DFT results

When a Zn atom (with a share of the trapped electrons; neighbours O at 1.93, 1.99 and 2.12 Å; nearest metal In at 2.69 Å; 2.92 Å from the defect) at interstitial H (charge -1; as a hydroxyl; nearest metals Ga at 2.5 Å, In at 2.6 Å, Zn at 2.8 Å, Zn at 2.9 Å and In at 3.1 Å) in a-InGaZnO4 is calculated with HSE06 on r²SCAN geometries (remark: such values missed their lab check; a learned potential made the glass; it may ionize in a larger cell; metals trap two of the electrons, and in HSE06 such forms are almost never as stable as charge +1), the ⁶⁷Zn NQCC (C_Q) is 34.0 MHz and the EFG tensor asymmetry is 0.60. When Al on Ge's site next to interstitial O in diamond-cubic Ge (space group Fd-3m) (at the measured lattice, charge -1, atom: Ge with 1 O at 1.76 Å and 3 Ge at 2.42 to 2.43 Å, 1.8 Å from the defect) is calculated with PBEsol ΔSCF on r²SCAN geometries (remark: such values missed their lab check; one k-point can split like atoms by about 0.3 eV; it made Ge-O's shifts about four times too small), the Ge 2p BE shift vs. pristine crystal is -0.10 eV. We ran r²SCAN-D4//ωB97X-D3(BJ) on the gas-phase dissociative electron attachment e⁻ + Ti(vinyl)(OMe)3 → Ti(OMe)3⁻ + C2H3 (remark: not checked against measurements) and found that its thermochemical onset at 0 K is 2.82 eV. When an In atom (bonded to 5 O at 2.09 to 2.27 Å) in amorphous InGaZnO_x (In/Ga/Zn molar ratio 2/2/1) (melt-quench model no. 6, without defects) is calculated with HSE06 on r²SCAN geometries (remark: such values missed their lab check, which had only other elements; a learned potential made the glass), the quadrupole coupling constant C_Q of ¹¹⁵In is 180 MHz. When interstitial H in amorphous In-Ga-Zn oxide (In:Ga:Zn = 2:3:1) (174-atom sample no. 5) is calculated with r²SCAN + transition-state theory (remark: a learned potential made the glass; not checked against measurements), the proton/deuteron diffusivity ratio (100 °C) is 2.0, the proton/deuteron diffusivity ratio (200 °C) is 1.8, the proton/deuteron diffusivity ratio (300 °C) is 1.7 and the proton/deuteron diffusivity ratio (400 °C) is 1.6. When B_{i} in α-quartz silica (space group P3221, #154) is calculated with r²SCAN with HSE06 band edges (remark: a lower state may be missing), the no-phonon line energy for hole trapping by the defect in charge state -1 is 4.78 eV, the structural relaxation energy after a defect of charge -1 captures a hole is 1.52 eV and the spectral width of the emission at T = 300 K (h⁺ capture, initial q = -1) is 0.87 eV. When a Si atom (bonded to 1 O at 1.65 Å and 3 Si at 2.35 to 2.54 Å; 1.4 Å from the defect's centre; 0.9 Å into the Si from the interface) at an O vacancy (charge 0; 0.4 Å into the Si from the interface) in a stack of SiO2 on Si(001) under 1.5% biaxial compression is calculated with r²SCAN ΔSCF on HSE06 geometries (remark: atoms' shifts narrowly missed their lab check; one small model of the interface; the frozen core made Si's shifts 12% too large in test molecules), the Si 2p core-level shift (CLS) referenced to the same atom in the defect-free cell is -0.60 eV. When NiCaGe (space group P4/nmm, #129) (r2SCAN-relaxed structure) is calculated with HSE06 + Boltzmann transport with a constant mean free path (remark: the same calculation in r2SCAN missed its lab check; so anisotropic that a polycrystal's value can lie far from the mean), the low-field ordinary Hall constant at 295 K for a field applied along the a direction (positive if hole-like) is 0.609 ×10⁻¹⁰ m³/C, the low-field ordinary Hall coeff. (295 K, B ∥ c, n-type negative) is 1.46 ×10⁻¹⁰ m³/C and the orientation-averaged normal Hall coefficient at 295 K (low field, negative for n-type conduction) is 0.892 ×10⁻¹⁰ m³/C. We ran r²SCAN on V_{Si} in zinc-blende Si0.5Ge0.5 (ordered phase of the alloy, minimum-energy defect configuration at each q) (remark: the spin is unsure; not checked against measurements) and found that its (+1/0) thermodynamic transition level above the valence band edge is 0.00 eV, its pressure coefficient of ε(+1/0) − EV is -49 meV/GPa and its pressure derivative of the (+1/0) level depth below the conduction-band minimum is 31 meV/GPa. When AlCl2I adsorbed on Al-terminated γ-TiAl(110) is calculated with detailed balance with unit sticking on optB88-vdW//rev-vdW-DF2 (remark: the same calculation in rev-vdW-DF2 missed its lab check on binding energies; some starts fell apart, so it may be short-lived), the log10 of the desorption rate constant in s⁻¹ at 200 °C is -4.2, the log10 of the desorption rate constant in s⁻¹ at 300 °C is -0.5 and the log10 of the desorption rate constant in s⁻¹ at 400 °C is 2.1. We ran a collision-limit estimate on CCSD(T)//PBE0-D3(BJ) on the gas-phase reaction WF5(OSiMe3) → WF5 + OSiMe3 (remark: not checked against measurements) and found that its log10 of the upper-bound first-order rate constant (s⁻¹) in the high-pressure limit at 200 °C is -31.6, its log10 of the upper-bound first-order rate constant (s⁻¹) in the high-pressure limit at 300 °C is -22.7 and its log10 of the upper-bound first-order rate constant (s⁻¹) in the high-pressure limit at 400 °C is -16.4. When an H atom (neighbours Ga at 1.57 Å (which has 3 O); nearest O at 2.38 and 2.42 Å) at an O vacancy holding one H (charge -1; as H on metal; the missing O was bonded to 2 Ga and 1 Zn; nearest metals Ga at 1.4 Å, Zn at 1.5 Å, Ga at 2.1 Å, Zn at 3.1 Å and Ga at 3.3 Å) in a-GaZnO (Ga:Zn = 2:1) is calculated with r²SCAN (remark: such values missed their lab check, which had only other elements; a learned potential made the glass; metals trap two of the electrons, and in HSE06 such forms are almost never as stable as charge +1), the quadrupolar coupling C_Q(²H) is 0.076 MHz and the EFG tensor asymmetry is 0.12. We ran r²SCAN-D4//ωB97X-D3(BJ) on the gas-phase ligand exchange TaI5 + Si2H6 → TaHI4 + SiH3SiH2I (remark: not checked against measurements) and found that its ΔH‡(298 K) relative to separated reactants on the singlet surface is 64.9 kJ mol⁻¹. We ran r²SCAN with HSE06 band edges on Ni on Ba's site in tetragonal BaTiO3 (space group P4mm) (in the growth that favours it most, with chemical potentials relative to the elements of -1.31 eV for Ni and -5.78 eV for Ba) (remark: the perfect host is probably unstable at 0 K; not converged with the cell's size; not checked against measurements) and found that its formation energy E_f of the defect with charge +2 for a Fermi level at the top of the valence band is -0.41 eV. When initially bare amorphous HfO2, after replacing 5.0 O per nm² by 2 F each (1.20 nm² cell) is calculated with HSE06//r²SCAN+rVV10 (remark: a rebuilt layer, which a real surface needn't reach; one patch of a glass that a learned potential made), the vacuum-referenced VBM of the slab's upper half is -8.53 eV and the LUMO energy of the top half of the slab with respect to the vacuum level is -2.99 eV. When tantalum solute at the Σ9 (114)[1-10] coincidence-site-lattice symmetric tilt boundary in bcc molybdenum (on a Mo site at a distance of 2.6 Å from the grain boundary plane, 1 solute atom per 0.84 nm² of boundary) is calculated with r²SCAN (remark: this method missed its lab check), the energy of the segregated solute minus that of the solute on a substitutional site in bulk Mo is 0.04 eV.